{"formula": "initially bare monoclinic HfO2(-111), after adsorbing 3.1 HF per nm²", "case": "1.31 nm² cell", "xc": "r2SCAN+rVV10", "remark": "a rebuilt layer, which a real surface needn't reach", "back bonds broken per computational cell": 1}
{"formula": "layered hexagonal (held flat) AlN with La on 16.7% of the cation sites", "case": "clamped to the wurtzite phase's (0001) plane at +2% biaxial strain, one quasi-random Al40La8N48 cell", "xc": "r²SCAN", "remark": "the same calculation in HSE06 missed its lab check", "calculated VBM–CBM gap (counting any defect levels) [eV]": 2.46}
{"formula": "TiCl4 adsorbed on bare Si0.5Ge0.5(100), with buckled dimers (p(2×2))", "case": "coverage 0.82 per nm², intact", "xc": "r2SCAN+rVV10", "remark": "partly dissociated, with a bond stretched by over 18%; one random arrangement of the alloy; at best metastable, as a reacted form is lower in r2SCAN+rVV10", "adsorption-induced deformation energy of the surface [eV]": 0.94, "adsorbate distortion energy [eV]": 3.31, "E_int between the deformed adsorbate and surface [eV]": -5.84, "change in nonlocal dispersion energy on adsorption [eV]": -0.43, "zero-point energy change upon adsorption (ΔZPE) [eV]": 0.01, "highest normal-mode wavenumber of the adsorbate in the harmonic approximation [cm^-1]": 454}
{"formula": "Si₄O₅N₂/Si(001)", "case": "Si dangling bond (backed by three Si, a centre of the Pb family) near the interface, 0.9 Å into the Si from interface 1, total charge 0, reaction: Si• + H2 → Si-H + H", "xc": "r2SCAN + harmonic transition-state theory", "remark": "one path at one site in one model; the released atom ends up bonded, not free; the reactants have a lower arrangement; only H's modes are counted; no tunnelling; the same calculation in HSE06 missed its lab check", "forward H/D kinetic isotope effect at 125 °C": 3.9, "forward H/D kinetic isotope effect at 400 °C": 2.5}
{"formula": "Ru2Al3", "sg": "I4/mmm", "case": "randomly placed Al atoms on Ru sites, 6.0 per 100 lattice sites, or 15% of the Ru sites", "xc": "PBEsol", "r.m.s. atomic displacement √⟨u²⟩ relative to the lattice sites [Å]": 0.11, "largest principal strain against the perfect crystal at equal volume (in any cell, uncertain by up to 2 points) [%]": 0.6}
{"formula": "an isolated pair of neutral Ge and Ba atoms", "case": "lowest electronic state found, relative to the separate atoms", "xc": "scalar-relativistic ωB97M-V", "remark": "not checked against measurements", "interaction potential at an internuclear distance of 2.2 Å [eV]": 0.706, "interaction potential at an internuclear distance of 2.4 Å [eV]": -0.242, "interaction potential at an internuclear distance of 2.6 Å [eV]": -0.772}
{"formula": "bare Ru(0001) surface", "case": "reaction [C5H7O2]* + RuCpEt(CO)2 → [C5H7O2]Ru(C5H5)Et(CO)* + CO (RuCpEt(CO)2 = dicarbonyl(cyclopentadienyl)(ethyl)ruthenium) at a full inhibitor layer of acetylacetone (enol) (bound by Hacac → C5H7O2* + ½ H2; 2.5 per nm²), less one molecule per cell,, 1.57 nm² of surface per supercell", "xc": "r2SCAN+rVV10", "remark": "not checked against measurements; from a constrained structure, not a true saddle", "TS energy relative to separated reactants [eV]": 0.12, "surface reaction barrier starting from the adsorbed state [eV]": 1.04}
{"formula": "surface-bound CO on the mixed Al/Ir-terminated (110) plane of IrAl", "case": "slab area 1.02 × 10⁻¹⁴ cm² per cell", "xc": "rev-vdW-DF2", "remark": "not checked against measurements; a forced packing, past saturation", "coverage-averaged adsorption energy at 12.7/nm², per adsorbate, negative when stable [eV]": -1.17, "coverage-averaged adsorption energy at 13.7/nm², per adsorbate, negative when stable [eV]": -1.03, "coverage-averaged adsorption energy at 15.6/nm², per adsorbate, negative when stable [eV]": -0.80}
{"formula": "asymmetric 61.9° grain boundary (1 -5 5)/(-7 -1 1) (Σ17) in fcc Cu", "xc": "RPBE", "remark": "not checked against measurements", "γ_GB [J/m²]": 0.52}
{"formula": "asymmetric 48.9° grain boundary (1 -4 0)/(-10 -2 7) (Σ51) in CsCl-type NiAl", "xc": "r²SCAN", "remark": "not checked against measurements", "γ_GB [J/m²]": 1.28}
{"formula": "bare, unpassivated (0001) surface of the α polymorph of Al₂O₃", "case": "W atom (bonded to 6 C) of intact adsorbed W(CO)6, surface concentration Γ = 0.73 nm⁻²", "xc": "r2SCAN+rVV10", "smallest bonded W–C distance [Å]": 2.02, "longest W-C bond distance [Å]": 2.07, "vertical position with respect to the top non-H surface atom prior to adsorption [Å]": 4.1}
{"formula": "OH-terminated α-cristobalite SiO₂(101) bearing 4.9 single Si–OH groups per square nanometer", "case": "Si atom (in C3H9Si; bonded to 3 C, and to O of the surface) of the adsorbed product of the step O-H* + SiMe3Cl → O-SiMe3* + HCl, surface concentration Γ = 0.61 nm⁻²", "xc": "r2SCAN ΔSCF on r2SCAN+rVV10 geometries", "remark": "its lab check passed, but had no case like this; the product may have lower forms", "Si 2p3/2 core ionization energy (relative to the vacuum level of the surface with no adsorbate, calibrated using one experimental peak) [eV]": 106.42, "Si 2p3/2 BE shift from the substrate signal [eV]": -2.22, "initial-state contribution to the Si 2p3/2 core-level shift relative to the substrate peak [eV]": -1.94, "final-state contribution to the Si 2p3/2 core-level shift relative to the substrate peak [eV]": -0.28}
{"formula": "BN", "sg": "F-43m", "case": "interstitial Na", "xc": "HSE06", "remark": "the carriers may be the host's own; a lower state may be missing; this method missed its lab check on levels", "E_ZPL (hole capture, initial charge 0) [eV]": 4.76, "lattice reorganization energy λ (h⁺ capture, initial q = 0) [eV]": 1.62, "average phonon energy for hole capture in charge state 0 [meV]": 82, "Huang–Rhys factor S (lower bound, hole capture, q = 0)": 19.8, "classical barrier ΔE_b for non-radiative hole capture in the 0 charge state [eV]": 1.51, "photoluminescence peak energy for radiative recombination of a valence-band hole with the defect in charge state 0 [eV]": 3.13}
{"formula": "TaH2", "sg": "Fm-3m", "case": "r2SCAN structure", "xc": "HSE06", "mean Fermi velocity v_F [×10⁵ m/s]": 7.18}
{"formula": "beta-carborundum", "case": "O(C)–V(Si), 3C polytype, charge 0, spin 1, about C3v symmetry, nucleus: Si with 4 C at 1.88 to 1.89 Å, 4.66 Å from the atom with the most spin, mean of 6 alike", "xc": "HSE06", "spin density integrated over the atom's Voronoi cell [electrons]": 0.004, "local p-channel spin population (PAW-sphere projection) [electrons]": 0.002, "d contribution to the site's PAW-sphere spin magnetisation [electrons]": 0.001}
{"formula": "clean NiSi(010) slab (Miller indices referred to the Pnma cell with b shortest)", "case": "C atom (in C6H18N3Si; bonded to 3 H and N; one of 6 alike) of reacted SiH(NMe2)3 (split into C6H18N3Si (on Si) and H (on Ni)), surface concentration Γ = 0.89 nm⁻²", "xc": "RPBE ΔSCF on r2SCAN+rVV10 geometries", "remark": "not checked against measurements; the thin slab distorts; the surface is metastable, as it has a lower form; other products may be lower; the hole is probably overscreened in this small cell", "C 1s XPS chemical shift vs. gas-phase SiH[N(CH3)2]3 (C bonded to 3 H and N) after adding the surface's pre-adsorption work function [eV]": -0.52}
{"formula": "bare W(110) surface", "case": "reaction Br* + H* → HBr (ligand's removal by adsorbed hydrogen; following HBr → Br* + H*), slab model with a 1.13 nm² lateral cell", "xc": "rev-vdW-DF2//r2SCAN+rVV10", "remark": "not checked against measurements", "net reaction energy to the desorbed, separated products [eV]": 2.91}
{"formula": "Mo₂N(001) slab (β phase, Mo/N termination) with MoO(H₂O)N adsorbed", "xc": "r2SCAN+rVV10//rev-vdW-DF2", "remark": "the same calculation in rev-vdW-DF2 missed its lab check", "formation energy (reference phases: Mo(s), NH₃(g), H₂O(g), H₂(g)) [eV]": -1.39}
{"formula": "near-interface oxygen vacancy in a-HfO₂/a-In₂O₃", "case": "distance to interface 2 = 4.2 Å, in a-In₂O₃, In coordination number 4", "xc": "TASK", "remark": "one site in one model; one charge is only metastable; the defect moves or rebonds away from this site; not converged with the cell's size; a lower structure may be missing; the same calculation in HSE06 missed its lab check", "thermodynamic transition level ε(+2/0) relative to the valence band maximum of amorphous In₂O₃ [eV]": 3.00}
{"formula": "gas-phase fragmentation of the SiF₂BrI⁻ anion to Br⁻ and neutral SiF₂I", "xc": "ωB97M-V//ωB97X-D3(BJ)", "remark": "not checked against measurements", "D(0 K) [eV]": 1.91}
{"formula": "the gas-phase dissociative electron attachment e⁻ + NiCl2(NCMe) → NiCl(NCMe) + Cl⁻", "case": "NCMe: acetonitrile", "xc": "B2GP-PLYP-D3(BJ)//ωB97X-D3(BJ)", "remark": "not checked against measurements", "0 K thermochemical limit for the reaction [eV]": -1.12}
{"formula": "rutile tin(IV) oxide", "case": "point defect Mg(Sn), -2 charge state, excluding phonon scattering by free carriers, isotropic average", "xc": "r2SCAN + T-matrix and Boltzmann transport", "remark": "this method missed its lab check on dopants that give free carriers; the defect's scattering is probably a little low", "κ_L at 300 K with 1 × 10¹⁷ defects/cm³ [W/(m K)]": 47.1, "300 K lattice thermal conductivity at a defect density of 1E18 cm-3 [W/(m K)]": 47.0, "k_L (300 K, defect conc. 1e19 cm⁻³) [W/(m K)]": 45.7, "300 K lattice thermal conductivity at a defect density of 1E20 cm-3 [W/(m K)]": 37.5, "lattice part of the thermal conductivity at 300 K with 1 × 10²¹ defects per cm³ [W/(m K)]": 19.2}
{"formula": "wurtzite zinc monoxide", "case": "point defect Nb(Zn), charge state +3", "xc": "HSE06", "on-site force constant of Nb along the softest direction [eV/Å²]": 40.3, "intermediate principal value of the onsite force-constant tensor Φ_ii of the niobium atom [eV/Å²]": 45.8, "on-site IFC of Nb (stiffest axis) [eV/Å²]": 45.8}
{"formula": "polar orthorhombic (Pca21) ZrO2 with N on 1.56% of the anion sites and F on 1.56% of the anion sites", "case": "stress-free, Zr32O62NF cell", "xc": "HSE06", "remark": "not checked against measurements", "calculated VBM–CBM gap (counting any defect levels) [eV]": 5.25}